Si, gold–antimony complex (Au_Si–Sb_Si), charge 0, spin 1, about C3v symmetry, nucleus: Si with 4 Si at 2.34 to 2.36 Å, 5.85 Å from the atom with the most spin, mean of 3 alike by DD-PBE0 on HSE06 geometries (remark: the ground state is unsure) → ∫(ρ↑ − ρ↓) dV over the atom's Voronoi cell 0.020 electrons
monoclinic HfO2 (P21/c), Sr on Hf's site next to W on Hf's site, charge -1, spin 1/2, about C1 symmetry, nucleus: Hf with 7 O at 2.06 to 2.26 Å, 3.45 Å from the atom with the most spin by r2SCAN on HSE06 geometries → ∫(ρ↑ − ρ↓) dV over the atom's Voronoi cell 0.004 electrons